Relaxed structures from a DFT study of these cases:
- a 2-atom Sb cluster on Ag(111)
- a single Sb adatom on Ag(111)
- a 3-atom Sb cluster on Ag(111)
- a 4-atom Sb cluster on Ag(111)
- a 5-atom Sb cluster on Ag(111)
- a 6-atom Sb cluster on Ag(111)

They can include metastable forms and reference structures, such as a clean host or a free molecule. Learned potentials proposed many of the starting structures, and made any amorphous part.

A slab (Ag64Sb), relaxed in r2SCAN+rVV10 with the first 32 atoms held:
65
Lattice="11.5315 0 0 5.7657 9.9866 0 0 0 25.6" pbc="T T F"
Ag 1.441 0.832 2
Ag 4.324 0.832 2
Ag 7.207 0.832 2
Ag 10.09 0.832 2
Ag 2.883 3.329 2
Ag 5.766 3.329 2
Ag 8.649 3.329 2
Ag 11.532 3.329 2
Ag 4.324 5.826 2
Ag 7.207 5.826 2
Ag 10.09 5.826 2
Ag 12.973 5.826 2
Ag 5.766 8.322 2
Ag 8.649 8.322 2
Ag 11.532 8.322 2
Ag 14.414 8.322 2
Ag 2.883 1.664 4.354
Ag 5.766 1.664 4.354
Ag 8.649 1.664 4.354
Ag 11.532 1.664 4.354
Ag 4.324 4.161 4.354
Ag 7.207 4.161 4.354
Ag 10.09 4.161 4.354
Ag 12.973 4.161 4.354
Ag 5.766 6.658 4.354
Ag 8.649 6.658 4.354
Ag 11.532 6.658 4.354
Ag 14.414 6.658 4.354
Ag 7.207 9.154 4.354
Ag 10.09 9.154 4.354
Ag 12.973 9.154 4.354
Ag 15.856 9.154 4.354
Ag 2.891 0.001 6.684
Ag 11.515 0.001 6.685
Ag 4.324 2.482 6.685
Ag 7.203 2.49 6.672
Ag 10.083 2.482 6.685
Ag 12.969 2.494 6.669
Ag 5.761 4.991 6.66
Ag 8.646 4.99 6.66
Ag 11.536 4.999 6.684
Ag 14.402 5 6.685
Ag 7.203 7.488 6.66
Ag 10.091 7.49 6.673
Ag 12.969 7.497 6.687
Ag 15.848 7.489 6.672
Ag 11.536 9.979 6.687
Ag 14.402 9.979 6.686
Ag 1.436 0.833 9.008
Ag 4.327 0.824 9.049
Ag 7.201 0.929 9.025
Ag 2.874 3.323 9.01
Ag 11.53 3.323 9.008
Ag 5.75 3.351 9.005
Ag 8.653 3.351 9.004
Ag 4.336 5.801 9.005
Ag 7.202 5.823 9.004
Ag 10.069 5.802 9.003
Ag 12.968 5.831 9.049
Ag 5.787 8.315 9.004
Ag 8.618 8.315 9.003
Ag 11.444 8.271 9.03
Ag 14.494 8.268 9.025
Ag 10.075 0.823 9.05
Sb 12.975 9.157 11.066

A slab (Ag64Sb), relaxed in r2SCAN+rVV10 with the first 32 atoms held:
65
Lattice="11.5315 0 0 5.7657 9.9866 0 0 0 25.6" pbc="T T F"
Ag 1.441 0.832 2
Ag 4.324 0.832 2
Ag 7.207 0.832 2
Ag 10.09 0.832 2
Ag 2.883 3.329 2
Ag 5.766 3.329 2
Ag 8.649 3.329 2
Ag 11.532 3.329 2
Ag 4.324 5.826 2
Ag 7.207 5.826 2
Ag 10.09 5.826 2
Ag 12.973 5.826 2
Ag 5.766 8.322 2
Ag 8.649 8.322 2
Ag 11.532 8.322 2
Ag 14.414 8.322 2
Ag 2.883 1.664 4.354
Ag 5.766 1.664 4.354
Ag 8.649 1.664 4.354
Ag 11.532 1.664 4.354
Ag 4.324 4.161 4.354
Ag 7.207 4.161 4.354
Ag 10.09 4.161 4.354
Ag 12.973 4.161 4.354
Ag 5.766 6.658 4.354
Ag 8.649 6.658 4.354
Ag 11.532 6.658 4.354
Ag 14.414 6.658 4.354
Ag 7.207 9.154 4.354
Ag 10.09 9.154 4.354
Ag 12.973 9.154 4.354
Ag 15.856 9.154 4.354
Ag 2.878 0.002 6.672
Ag 5.766 0.001 6.659
Ag 8.655 0.003 6.675
Ag 11.531 0.011 6.689
Ag 4.311 2.5 6.685
Ag 7.219 2.5 6.684
Ag 10.099 2.49 6.689
Ag 12.964 2.491 6.688
Ag 2.879 4.98 6.685
Ag 5.765 4.993 6.669
Ag 8.652 4.981 6.684
Ag 11.531 4.988 6.672
Ag 4.333 7.499 6.684
Ag 7.198 7.499 6.684
Ag 10.089 7.489 6.659
Ag 12.974 7.489 6.659
Ag 1.527 0.781 9.026
Ag 4.35 0.827 9.005
Ag 7.183 0.828 9.002
Ag 10.009 0.785 9.039
Ag 5.764 3.332 9.008
Ag 8.656 3.323 9.048
Ag 11.529 3.428 9.026
Ag 4.327 5.822 9.008
Ag 7.202 5.822 9.008
Ag 10.079 5.85 9.003
Ag 12.982 5.85 9.005
Ag 5.765 8.332 9.049
Ag 8.665 8.3 9.003
Ag 11.532 8.322 9.002
Ag 14.399 8.302 9.003
Ag 2.871 3.322 9.053
Sb 11.551 1.675 11.07

A slab (Ag64Sb), relaxed in RPBE with the first 32 atoms held:
65
Lattice="11.9102 0 0 5.9551 10.3145 0 0 0 26.4407" pbc="T T F"
Ag 1.488 0.859 2.066
Ag 4.466 0.859 2.066
Ag 7.444 0.859 2.066
Ag 10.421 0.859 2.066
Ag 2.978 3.438 2.066
Ag 5.955 3.438 2.066
Ag 8.933 3.438 2.066
Ag 11.911 3.438 2.066
Ag 4.466 6.017 2.066
Ag 7.444 6.017 2.066
Ag 10.421 6.017 2.066
Ag 13.399 6.017 2.066
Ag 5.955 8.595 2.066
Ag 8.933 8.595 2.066
Ag 11.911 8.595 2.066
Ag 14.887 8.595 2.066
Ag 2.978 1.719 4.497
Ag 5.955 1.719 4.497
Ag 8.933 1.719 4.497
Ag 11.911 1.719 4.497
Ag 4.466 4.298 4.497
Ag 7.444 4.298 4.497
Ag 10.421 4.298 4.497
Ag 13.399 4.298 4.497
Ag 5.955 6.877 4.497
Ag 8.933 6.877 4.497
Ag 11.911 6.877 4.497
Ag 14.887 6.877 4.497
Ag 7.444 9.455 4.497
Ag 10.421 9.455 4.497
Ag 13.399 9.455 4.497
Ag 16.377 9.455 4.497
Ag 2.991 0.003 6.894
Ag 11.894 0.003 6.895
Ag 1.488 2.578 6.877
Ag 4.469 2.563 6.894
Ag 7.443 2.566 6.889
Ag 10.417 2.563 6.895
Ag 5.954 5.156 6.867
Ag 8.933 5.156 6.867
Ag 11.92 5.167 6.894
Ag 14.876 5.167 6.894
Ag 7.443 7.736 6.867
Ag 10.432 7.742 6.89
Ag 13.398 7.748 6.901
Ag 16.365 7.741 6.889
Ag 11.921 10.307 6.9
Ag 14.875 10.307 6.9
Ag 1.487 0.863 9.291
Ag 4.475 0.853 9.334
Ag 10.408 0.852 9.336
Ag 7.442 0.961 9.335
Ag 2.972 3.434 9.291
Ag 11.913 3.434 9.291
Ag 5.944 3.464 9.283
Ag 8.941 3.464 9.283
Ag 4.484 5.994 9.283
Ag 7.443 6.016 9.286
Ag 10.402 5.994 9.283
Ag 13.398 6.027 9.334
Ag 11.822 8.544 9.339
Ag 14.975 8.542 9.335
Ag 5.982 8.589 9.283
Ag 8.904 8.59 9.283
Sb 13.403 9.458 11.38

A slab (Ag64Sb), relaxed in PBEsol with the first 32 atoms held:
65
Lattice="11.467 0 0 5.7335 9.9307 0 0 0 25.4569" pbc="T T F"
Ag 1.433 0.827 1.989
Ag 4.3 0.827 1.989
Ag 7.167 0.827 1.989
Ag 10.034 0.827 1.989
Ag 2.867 3.31 1.989
Ag 5.734 3.31 1.989
Ag 8.601 3.31 1.989
Ag 11.467 3.31 1.989
Ag 4.3 5.793 1.989
Ag 7.167 5.793 1.989
Ag 10.034 5.793 1.989
Ag 12.901 5.793 1.989
Ag 5.734 8.275 1.989
Ag 8.601 8.275 1.989
Ag 11.467 8.275 1.989
Ag 14.333 8.275 1.989
Ag 2.867 1.655 4.33
Ag 5.734 1.655 4.33
Ag 8.601 1.655 4.33
Ag 11.467 1.655 4.33
Ag 4.3 4.138 4.33
Ag 7.167 4.138 4.33
Ag 10.034 4.138 4.33
Ag 12.901 4.138 4.33
Ag 5.734 6.621 4.33
Ag 8.601 6.621 4.33
Ag 11.467 6.621 4.33
Ag 14.333 6.621 4.33
Ag 7.167 9.103 4.33
Ag 10.034 9.103 4.33
Ag 12.9 9.103 4.33
Ag 15.767 9.103 4.33
Ag 2.878 0.002 6.644
Ag 11.454 0.002 6.644
Ag 1.433 2.482 6.631
Ag 4.303 2.47 6.644
Ag 7.166 2.478 6.631
Ag 10.029 2.47 6.644
Ag 5.732 4.964 6.621
Ag 8.601 4.964 6.621
Ag 11.475 4.973 6.644
Ag 14.324 4.974 6.644
Ag 7.166 7.449 6.621
Ag 10.038 7.45 6.633
Ag 15.762 7.449 6.632
Ag 12.899 7.458 6.649
Ag 11.475 9.925 6.649
Ag 14.324 9.925 6.649
Ag 1.432 0.831 8.947
Ag 2.862 3.307 8.947
Ag 5.723 3.333 8.943
Ag 8.608 3.333 8.943
Ag 11.469 3.307 8.947
Ag 4.315 5.772 8.943
Ag 7.166 5.792 8.941
Ag 10.017 5.772 8.943
Ag 5.758 8.271 8.943
Ag 8.575 8.271 8.943
Ag 4.309 0.821 8.989
Ag 10.021 0.82 8.99
Ag 7.165 0.924 8.973
Ag 12.899 5.804 8.989
Ag 11.384 8.227 8.976
Ag 14.416 8.225 8.974
Sb 12.904 9.106 10.993

A slab (Ag64Sb2), relaxed in r2SCAN+rVV10 with the first 32 atoms held:
66
Lattice="11.5315 0 0 5.7657 9.9866 0 0 0 25.6" pbc="T T F"
Ag 1.441 0.832 2
Ag 4.324 0.832 2
Ag 7.207 0.832 2
Ag 10.09 0.832 2
Ag 2.883 3.329 2
Ag 5.766 3.329 2
Ag 8.649 3.329 2
Ag 11.532 3.329 2
Ag 4.324 5.826 2
Ag 7.207 5.826 2
Ag 10.09 5.826 2
Ag 12.973 5.826 2
Ag 5.766 8.322 2
Ag 8.649 8.322 2
Ag 11.532 8.322 2
Ag 14.414 8.322 2
Ag 2.883 1.664 4.354
Ag 5.766 1.664 4.354
Ag 8.649 1.664 4.354
Ag 11.532 1.664 4.354
Ag 4.324 4.161 4.354
Ag 7.207 4.161 4.354
Ag 10.09 4.161 4.354
Ag 12.973 4.161 4.354
Ag 5.766 6.658 4.354
Ag 8.649 6.658 4.354
Ag 11.532 6.658 4.354
Ag 14.414 6.658 4.354
Ag 7.207 9.154 4.354
Ag 10.09 9.154 4.354
Ag 12.973 9.154 4.354
Ag 15.856 9.154 4.354
Ag 8.645 0.004 6.688
Ag 1.441 2.479 6.688
Ag 4.316 2.481 6.686
Ag 7.2 2.493 6.676
Ag 10.089 2.493 6.676
Ag 5.757 4.99 6.668
Ag 8.644 5.003 6.689
Ag 11.532 4.989 6.668
Ag 14.41 5 6.655
Ag 4.33 7.499 6.677
Ag 7.203 7.49 6.67
Ag 10.086 7.49 6.671
Ag 12.959 7.499 6.678
Ag 5.773 9.983 6.69
Ag 8.644 9.983 6.694
Ag 11.517 9.983 6.69
Ag 7.207 0.835 9.023
Ag 10.08 0.835 9.024
Ag 5.767 3.345 9.008
Ag 8.642 3.325 9.013
Ag 11.518 3.344 9.01
Ag 2.876 3.372 8.999
Ag 4.306 5.825 9.004
Ag 7.178 5.794 9.022
Ag 10.107 5.792 9.022
Ag 12.978 5.825 9.006
Ag 8.643 8.212 8.98
Ag 5.732 8.288 9.037
Ag 11.551 8.288 9.042
Ag 14.408 8.321 9.001
Ag 1.422 0.905 9.064
Ag 4.332 0.909 9.057
Sb 7.214 9.189 11.233
Sb 10.057 9.208 11.232

A slab (Ag64Sb2), relaxed in r2SCAN+rVV10 with the first 32 atoms held:
66
Lattice="11.5315 0 0 5.7657 9.9866 0 0 0 25.6" pbc="T T F"
Ag 1.441 0.832 2
Ag 4.324 0.832 2
Ag 7.207 0.832 2
Ag 10.09 0.832 2
Ag 2.883 3.329 2
Ag 5.766 3.329 2
Ag 8.649 3.329 2
Ag 11.532 3.329 2
Ag 4.324 5.826 2
Ag 7.207 5.826 2
Ag 10.09 5.826 2
Ag 12.973 5.826 2
Ag 5.766 8.322 2
Ag 8.649 8.322 2
Ag 11.532 8.322 2
Ag 14.414 8.322 2
Ag 2.883 1.664 4.354
Ag 5.766 1.664 4.354
Ag 8.649 1.664 4.354
Ag 11.532 1.664 4.354
Ag 4.324 4.161 4.354
Ag 7.207 4.161 4.354
Ag 10.09 4.161 4.354
Ag 12.973 4.161 4.354
Ag 5.766 6.658 4.354
Ag 8.649 6.658 4.354
Ag 11.532 6.658 4.354
Ag 14.414 6.658 4.354
Ag 7.207 9.154 4.354
Ag 10.09 9.154 4.354
Ag 12.973 9.154 4.354
Ag 15.856 9.154 4.354
Ag 11.527 0.002 6.67
Ag 4.315 2.494 6.673
Ag 7.209 2.493 6.673
Ag 10.085 2.496 6.671
Ag 12.97 2.495 6.671
Ag 2.889 4.999 6.677
Ag 5.763 4.995 6.69
Ag 8.634 5 6.679
Ag 11.527 5.004 6.675
Ag 4.327 7.484 6.686
Ag 7.197 7.484 6.687
Ag 10.075 7.492 6.681
Ag 12.982 7.492 6.681
Ag 8.641 9.974 6.684
Ag 11.528 9.984 6.677
Ag 14.415 9.973 6.685
Ag 4.327 0.825 9.011
Ag 7.195 0.825 9.013
Ag 1.454 0.863 9.026
Ag 10.067 0.866 9.026
Ag 2.874 3.312 9.005
Ag 5.761 3.284 9.005
Ag 8.646 3.314 9.007
Ag 11.526 3.329 9.004
Ag 10.092 5.819 9.023
Ag 12.96 5.818 9.021
Ag 8.662 8.346 9.043
Ag 11.527 8.322 8.998
Ag 14.392 8.347 9.048
Ag 5.758 8.419 8.989
Ag 4.307 5.753 9.052
Ag 7.213 5.758 9.06
Sb 4.348 7.418 11.251
Sb 7.184 7.442 11.252

A slab (Ag64Sb2), relaxed in RPBE with the first 32 atoms held:
66
Lattice="11.9102 0 0 5.9551 10.3145 0 0 0 26.4407" pbc="T T F"
Ag 1.488 0.859 2.066
Ag 4.466 0.859 2.066
Ag 7.444 0.859 2.066
Ag 10.421 0.859 2.066
Ag 2.978 3.438 2.066
Ag 5.955 3.438 2.066
Ag 8.933 3.438 2.066
Ag 11.911 3.438 2.066
Ag 4.466 6.017 2.066
Ag 7.444 6.017 2.066
Ag 10.421 6.017 2.066
Ag 13.399 6.017 2.066
Ag 5.955 8.595 2.066
Ag 8.933 8.595 2.066
Ag 11.911 8.595 2.066
Ag 14.887 8.595 2.066
Ag 2.978 1.719 4.497
Ag 5.955 1.719 4.497
Ag 8.933 1.719 4.497
Ag 11.911 1.719 4.497
Ag 4.466 4.298 4.497
Ag 7.444 4.298 4.497
Ag 10.421 4.298 4.497
Ag 13.399 4.298 4.497
Ag 5.955 6.877 4.497
Ag 8.933 6.877 4.497
Ag 11.911 6.877 4.497
Ag 14.887 6.877 4.497
Ag 7.444 9.455 4.497
Ag 10.421 9.455 4.497
Ag 13.399 9.455 4.497
Ag 16.377 9.455 4.497
Ag 8.932 0.006 6.896
Ag 1.493 2.554 6.904
Ag 4.462 2.555 6.902
Ag 7.44 2.575 6.882
Ag 10.425 2.576 6.882
Ag 5.948 5.154 6.873
Ag 8.932 5.168 6.897
Ag 11.916 5.154 6.873
Ag 14.887 5.168 6.86
Ag 7.447 7.741 6.887
Ag 10.417 7.742 6.888
Ag 4.483 7.753 6.895
Ag 13.381 7.753 6.896
Ag 5.97 10.311 6.905
Ag 8.932 10.31 6.913
Ag 11.894 10.311 6.905
Ag 7.451 0.865 9.3
Ag 10.415 0.865 9.301
Ag 8.932 3.436 9.292
Ag 2.977 3.489 9.273
Ag 5.961 3.458 9.285
Ag 11.903 3.457 9.285
Ag 4.454 6.023 9.283
Ag 7.415 5.978 9.296
Ag 10.449 5.977 9.295
Ag 13.409 6.023 9.283
Ag 8.931 8.467 9.283
Ag 14.886 8.597 9.284
Ag 1.47 0.941 9.376
Ag 4.483 0.943 9.371
Ag 5.941 8.564 9.35
Ag 11.92 8.565 9.354
Sb 7.493 9.504 11.57
Sb 10.351 9.516 11.569

A slab (Ag64Sb2), relaxed in PBEsol with the first 32 atoms held:
66
Lattice="11.467 0 0 5.7335 9.9307 0 0 0 25.4569" pbc="T T F"
Ag 1.433 0.827 1.989
Ag 4.3 0.827 1.989
Ag 7.167 0.827 1.989
Ag 10.034 0.827 1.989
Ag 2.867 3.31 1.989
Ag 5.734 3.31 1.989
Ag 8.601 3.31 1.989
Ag 11.467 3.31 1.989
Ag 4.3 5.793 1.989
Ag 7.167 5.793 1.989
Ag 10.034 5.793 1.989
Ag 12.901 5.793 1.989
Ag 5.734 8.275 1.989
Ag 8.601 8.275 1.989
Ag 11.467 8.275 1.989
Ag 14.333 8.275 1.989
Ag 2.867 1.655 4.33
Ag 5.734 1.655 4.33
Ag 8.601 1.655 4.33
Ag 11.467 1.655 4.33
Ag 4.3 4.138 4.33
Ag 7.167 4.138 4.33
Ag 10.034 4.138 4.33
Ag 12.901 4.138 4.33
Ag 5.734 6.621 4.33
Ag 8.601 6.621 4.33
Ag 11.467 6.621 4.33
Ag 14.333 6.621 4.33
Ag 7.167 9.103 4.33
Ag 10.034 9.103 4.33
Ag 12.9 9.103 4.33
Ag 15.767 9.103 4.33
Ag 8.6 0.005 6.649
Ag 1.437 2.468 6.647
Ag 4.295 2.469 6.645
Ag 7.164 2.48 6.637
Ag 10.036 2.48 6.637
Ag 5.728 4.964 6.629
Ag 8.599 4.977 6.649
Ag 11.471 4.963 6.629
Ag 14.333 4.973 6.617
Ag 4.308 7.458 6.637
Ag 7.165 7.451 6.632
Ag 10.034 7.451 6.633
Ag 12.891 7.459 6.638
Ag 5.745 9.929 6.651
Ag 8.6 9.927 6.656
Ag 11.455 9.929 6.651
Ag 5.739 3.328 8.948
Ag 11.459 3.326 8.949
Ag 2.865 3.355 8.938
Ag 4.287 5.795 8.945
Ag 12.91 5.795 8.945
Ag 8.6 8.168 8.932
Ag 14.332 8.278 8.943
Ag 7.169 0.833 8.965
Ag 10.031 0.832 8.966
Ag 1.424 0.902 9.009
Ag 4.309 0.905 9.004
Ag 8.599 3.309 8.951
Ag 7.142 5.765 8.962
Ag 10.057 5.764 8.961
Ag 5.701 8.246 8.985
Ag 11.495 8.247 8.988
Sb 7.175 9.141 11.155
Sb 10.013 9.154 11.154

A slab (Ag64Sb3), relaxed in r2SCAN+rVV10 with the first 32 atoms held:
67
Lattice="11.5315 0 0 5.7657 9.9866 0 0 0 25.6" pbc="T T F"
Ag 1.441 0.832 2
Ag 4.324 0.832 2
Ag 7.207 0.832 2
Ag 10.09 0.832 2
Ag 2.883 3.329 2
Ag 5.766 3.329 2
Ag 8.649 3.329 2
Ag 11.532 3.329 2
Ag 4.324 5.826 2
Ag 7.207 5.826 2
Ag 10.09 5.826 2
Ag 12.973 5.826 2
Ag 5.766 8.322 2
Ag 8.649 8.322 2
Ag 11.532 8.322 2
Ag 14.414 8.322 2
Ag 2.883 1.664 4.354
Ag 5.766 1.664 4.354
Ag 8.649 1.664 4.354
Ag 11.532 1.664 4.354
Ag 4.324 4.161 4.354
Ag 7.207 4.161 4.354
Ag 10.09 4.161 4.354
Ag 12.973 4.161 4.354
Ag 5.766 6.658 4.354
Ag 8.649 6.658 4.354
Ag 11.532 6.658 4.354
Ag 14.414 6.658 4.354
Ag 7.207 9.154 4.354
Ag 10.09 9.154 4.354
Ag 12.973 9.154 4.354
Ag 15.856 9.154 4.354
Ag 8.653 0.004 6.678
Ag 11.519 0.004 6.678
Ag 4.32 2.495 6.657
Ag 7.215 2.501 6.681
Ag 10.086 2.507 6.693
Ag 12.958 2.501 6.681
Ag 5.772 4.995 6.678
Ag 8.656 4.984 6.693
Ag 11.517 4.985 6.692
Ag 14.401 4.995 6.678
Ag 7.205 7.477 6.678
Ag 10.086 7.474 6.681
Ag 12.968 7.478 6.678
Ag 15.852 7.487 6.676
Ag 8.643 9.983 6.658
Ag 11.528 9.984 6.657
Ag 1.455 0.806 9.002
Ag 4.319 0.829 9.002
Ag 7.182 0.806 9
Ag 10.084 0.81 9.037
Ag 2.907 3.321 9
Ag 5.731 3.32 9
Ag 8.588 3.294 9.046
Ag 11.579 3.295 9.043
Ag 4.32 5.829 9
Ag 7.185 5.831 9.037
Ag 12.985 5.833 9.036
Ag 10.084 5.883 9.043
Ag 5.754 8.315 9.001
Ag 8.633 8.347 9.002
Ag 11.536 8.347 9.001
Ag 14.416 8.316 9
Sb 10.088 2.474 11.389
Sb 8.627 5.003 11.389
Sb 11.549 5.003 11.388

A slab (Ag64Sb3), relaxed in r2SCAN+rVV10 with the first 32 atoms held:
67
Lattice="11.5315 0 0 5.7657 9.9866 0 0 0 25.6" pbc="T T F"
Ag 1.441 0.832 2
Ag 4.324 0.832 2
Ag 7.207 0.832 2
Ag 10.09 0.832 2
Ag 2.883 3.329 2
Ag 5.766 3.329 2
Ag 8.649 3.329 2
Ag 11.532 3.329 2
Ag 4.324 5.826 2
Ag 7.207 5.826 2
Ag 10.09 5.826 2
Ag 12.973 5.826 2
Ag 5.766 8.322 2
Ag 8.649 8.322 2
Ag 11.532 8.322 2
Ag 14.414 8.322 2
Ag 2.883 1.664 4.354
Ag 5.766 1.664 4.354
Ag 8.649 1.664 4.354
Ag 11.532 1.664 4.354
Ag 4.324 4.161 4.354
Ag 7.207 4.161 4.354
Ag 10.09 4.161 4.354
Ag 12.973 4.161 4.354
Ag 5.766 6.658 4.354
Ag 8.649 6.658 4.354
Ag 11.532 6.658 4.354
Ag 14.414 6.658 4.354
Ag 7.207 9.154 4.354
Ag 10.09 9.154 4.354
Ag 12.973 9.154 4.354
Ag 15.856 9.154 4.354
Ag 1.444 2.498 6.666
Ag 4.32 2.478 6.673
Ag 7.196 2.498 6.666
Ag 10.086 2.496 6.674
Ag 5.775 4.998 6.673
Ag 8.655 5 6.686
Ag 11.517 5 6.686
Ag 14.396 4.999 6.674
Ag 4.321 7.479 6.666
Ag 7.216 7.492 6.686
Ag 10.086 7.487 6.689
Ag 12.956 7.492 6.687
Ag 5.763 9.983 6.674
Ag 8.647 9.971 6.686
Ag 11.525 9.971 6.686
Ag 14.409 9.983 6.674
Ag 10.085 0.829 9.019
Ag 1.418 0.851 9
Ag 4.319 0.856 9.039
Ag 7.22 0.851 8.999
Ag 2.883 3.329 8.996
Ag 5.754 3.328 8.995
Ag 8.632 3.299 8.999
Ag 11.536 3.299 8.999
Ag 4.318 5.815 8.996
Ag 7.177 5.808 9.037
Ag 10.084 5.759 9.05
Ag 12.991 5.809 9.04
Ag 5.732 8.323 8.999
Ag 14.437 8.323 8.999
Ag 8.588 8.35 9.049
Ag 11.581 8.351 9.051
Sb 8.619 6.641 11.388
Sb 11.544 6.641 11.389
Sb 10.082 9.174 11.389

A slab (Ag64Sb3), relaxed in RPBE with the first 32 atoms held:
67
Lattice="11.9102 0 0 5.9551 10.3145 0 0 0 26.4407" pbc="T T F"
Ag 1.488 0.859 2.066
Ag 4.466 0.859 2.066
Ag 7.444 0.859 2.066
Ag 10.421 0.859 2.066
Ag 2.978 3.438 2.066
Ag 5.955 3.438 2.066
Ag 8.933 3.438 2.066
Ag 11.911 3.438 2.066
Ag 4.466 6.017 2.066
Ag 7.444 6.017 2.066
Ag 10.421 6.017 2.066
Ag 13.399 6.017 2.066
Ag 5.955 8.595 2.066
Ag 8.933 8.595 2.066
Ag 11.911 8.595 2.066
Ag 14.887 8.595 2.066
Ag 2.978 1.719 4.497
Ag 5.955 1.719 4.497
Ag 8.933 1.719 4.497
Ag 11.911 1.719 4.497
Ag 4.466 4.298 4.497
Ag 7.444 4.298 4.497
Ag 10.421 4.298 4.497
Ag 13.399 4.298 4.497
Ag 5.955 6.877 4.497
Ag 8.933 6.877 4.497
Ag 11.911 6.877 4.497
Ag 14.887 6.877 4.497
Ag 7.444 9.455 4.497
Ag 10.421 9.455 4.497
Ag 13.399 9.455 4.497
Ag 16.377 9.455 4.497
Ag 2.976 -0.001 6.86
Ag 5.956 -0.001 6.86
Ag 8.946 0.008 6.89
Ag 11.897 0.008 6.89
Ag 4.466 2.579 6.86
Ag 7.464 2.59 6.897
Ag 10.421 2.596 6.912
Ag 13.379 2.59 6.897
Ag 8.948 5.148 6.912
Ag 11.895 5.148 6.912
Ag 5.969 5.164 6.89
Ag 14.873 5.164 6.89
Ag 4.466 7.736 6.88
Ag 7.445 7.72 6.891
Ag 10.421 7.712 6.897
Ag 13.398 7.72 6.891
Ag 1.512 0.833 9.272
Ag 7.42 0.833 9.272
Ag 4.466 0.859 9.28
Ag 10.421 0.855 9.339
Ag 3.012 3.431 9.272
Ag 5.92 3.431 9.272
Ag 4.466 6.025 9.277
Ag 7.439 6.019 9.339
Ag 13.403 6.019 9.339
Ag 5.947 8.591 9.278
Ag 8.921 8.629 9.272
Ag 11.921 8.629 9.272
Ag 14.895 8.591 9.277
Ag 8.872 3.403 9.359
Ag 11.969 3.403 9.359
Ag 10.421 6.085 9.359
Sb 10.421 2.596 11.749
Sb 8.948 5.148 11.749
Sb 11.895 5.148 11.749

A slab (Ag64Sb3), relaxed in PBEsol with the first 32 atoms held:
67
Lattice="11.467 0 0 5.7335 9.9307 0 0 0 25.4569" pbc="T T F"
Ag 1.433 0.827 1.989
Ag 4.3 0.827 1.989
Ag 7.167 0.827 1.989
Ag 10.034 0.827 1.989
Ag 2.867 3.31 1.989
Ag 5.734 3.31 1.989
Ag 8.601 3.31 1.989
Ag 11.467 3.31 1.989
Ag 4.3 5.793 1.989
Ag 7.167 5.793 1.989
Ag 10.034 5.793 1.989
Ag 12.901 5.793 1.989
Ag 5.734 8.275 1.989
Ag 8.601 8.275 1.989
Ag 11.467 8.275 1.989
Ag 14.333 8.275 1.989
Ag 2.867 1.655 4.33
Ag 5.734 1.655 4.33
Ag 8.601 1.655 4.33
Ag 11.467 1.655 4.33
Ag 4.3 4.138 4.33
Ag 7.167 4.138 4.33
Ag 10.034 4.138 4.33
Ag 12.901 4.138 4.33
Ag 5.734 6.621 4.33
Ag 8.601 6.621 4.33
Ag 11.467 6.621 4.33
Ag 14.333 6.621 4.33
Ag 7.167 9.103 4.33
Ag 10.034 9.103 4.33
Ag 12.9 9.103 4.33
Ag 15.767 9.103 4.33
Ag 8.607 0.005 6.638
Ag 11.459 0.005 6.638
Ag 4.3 2.484 6.62
Ag 7.177 2.488 6.641
Ag 12.889 2.489 6.641
Ag 5.742 4.968 6.638
Ag 14.324 4.968 6.638
Ag 4.3 7.448 6.638
Ag 7.168 7.438 6.638
Ag 10.033 7.435 6.641
Ag 12.899 7.438 6.638
Ag 8.598 9.929 6.621
Ag 11.468 9.929 6.621
Ag 10.033 2.494 6.654
Ag 8.61 4.959 6.654
Ag 11.457 4.959 6.654
Ag 1.45 0.805 8.943
Ag 4.299 0.827 8.94
Ag 7.149 0.805 8.943
Ag 2.893 3.305 8.943
Ag 5.705 3.305 8.943
Ag 4.3 5.799 8.942
Ag 5.727 8.272 8.942
Ag 8.589 8.301 8.943
Ag 11.476 8.301 8.943
Ag 14.339 8.272 8.942
Ag 10.033 0.803 8.982
Ag 8.546 3.279 8.993
Ag 11.519 3.279 8.992
Ag 7.146 5.804 8.982
Ag 12.92 5.804 8.983
Ag 10.033 5.853 8.993
Sb 10.034 2.449 11.292
Sb 8.571 4.982 11.292
Sb 11.496 4.982 11.292

A slab (Ag64Sb4), relaxed in r2SCAN+rVV10 with the first 32 atoms held:
68
Lattice="11.5315 0 0 5.7657 9.9866 0 0 0 25.6" pbc="T T F"
Ag 1.441 0.832 2
Ag 4.324 0.832 2
Ag 7.207 0.832 2
Ag 10.09 0.832 2
Ag 2.883 3.329 2
Ag 5.766 3.329 2
Ag 8.649 3.329 2
Ag 11.532 3.329 2
Ag 4.324 5.826 2
Ag 7.207 5.826 2
Ag 10.09 5.826 2
Ag 12.973 5.826 2
Ag 5.766 8.322 2
Ag 8.649 8.322 2
Ag 11.532 8.322 2
Ag 14.414 8.322 2
Ag 2.883 1.664 4.354
Ag 5.766 1.664 4.354
Ag 8.649 1.664 4.354
Ag 11.532 1.664 4.354
Ag 4.324 4.161 4.354
Ag 7.207 4.161 4.354
Ag 10.09 4.161 4.354
Ag 12.973 4.161 4.354
Ag 5.766 6.658 4.354
Ag 8.649 6.658 4.354
Ag 11.532 6.658 4.354
Ag 14.414 6.658 4.354
Ag 7.207 9.154 4.354
Ag 10.09 9.154 4.354
Ag 12.973 9.154 4.354
Ag 15.856 9.154 4.354
Ag 2.888 0.011 6.663
Ag 1.443 2.497 6.67
Ag 4.332 2.482 6.684
Ag 7.216 2.505 6.689
Ag 10.081 2.51 6.69
Ag 5.772 4.996 6.678
Ag 8.648 5.002 6.679
Ag 11.543 4.992 6.663
Ag 14.405 5.007 6.685
Ag 4.336 7.492 6.689
Ag 7.215 7.485 6.679
Ag 10.093 7.491 6.668
Ag 12.964 7.492 6.695
Ag 5.773 9.971 6.691
Ag 11.53 9.977 6.694
Ag 14.413 9.986 6.679
Ag 10.123 5.788 8.944
Ag 8.632 8.37 8.944
Ag 7.229 0.842 9.011
Ag 10.093 0.834 9.009
Ag 1.434 0.866 9.012
Ag 2.893 3.334 9.006
Ag 5.759 3.327 9.011
Ag 11.557 3.305 9.012
Ag 4.32 5.819 9.011
Ag 7.177 5.807 9.04
Ag 14.434 8.335 9.01
Ag 4.344 0.861 9.075
Ag 8.642 3.313 9.069
Ag 13.009 5.827 9.075
Ag 5.75 8.324 9.07
Ag 11.574 8.346 9.054
Sb 8.817 5.066 11.379
Sb 11.386 6.546 11.381
Sb 7.359 7.592 11.38
Sb 9.925 9.076 11.381
